Formula & System & Theory & Remark & Relative energy of the final state (zero = neutral passivated site alone + HF gas) [eV] \\
\hline
a Ge dangling bond (backed by two Si and one Ge) near the interface of SiO2 on relaxed Si0.5Ge0.5(001) & 0.5 Å into the Si0.5Ge0.5 from interface 2, total charge 0, reaction: Ge-H + HF → Ge-F + H2 & HISS & one path at one site in one model; the products have a lower arrangement; not checked against measurements & 0.62 \\